Simulation summary

Within r2SCAN+rVV10, FeC2N2Se2 (No. 12) (remark: not the ground state) is found to have a highest Γ-point phonon frequency of the simulation cell of 2150 cm⁻¹ and a largest local magnetic moment (spin contribution) of 3.366 Bohr magnetons.